Calculations on Mo2W2SeTe7 (space group Pm) with optB88-vdW yield an electronic density of states near the Fermi level (within about 0.4 eV) of 0.294 states/eV per atom.
With r2SCAN+D3(BJ), we obtain for body-centered cubic thallium (remark: doubtful) an electronic density of states near the Fermi level (within about 0.4 eV) of 0.515 states/eV per atom.